According to DD-PBE0 on HSE06 geometries, W at an interstitial site (W(i)) in wurtzite GaN (charge +1, spin 1/2, about Cs symmetry, nucleus: Ga with 4 N at 1.89 to 1.98 Å and 1 W at 2.71 Å, 2.71 Å from the atom with the most spin) (remark: the sign means little, as η is near 1) has a quadrupole coupling eQVzz/h of ⁶⁹Ga of -26.0 MHz.